First-principles data

Y3Al4Ge2 [C2/m] by r2SCAN → states at the Fermi level per eV per atom of its element (Y 4d) 0.53, states at the Fermi level per eV per atom of its element (Al 3p) 0.15, states at the Fermi level per eV per atom of its element (Ge 4s) 0.024, states at the Fermi level per eV per atom of its element (Ge 4p) 0.095